DFT results

PBEsol run on Ti₆IrCo(100) (space group I4/mmm, #139), slab thickness = 6.4 Å finished: E_surf = 2.07 J/m²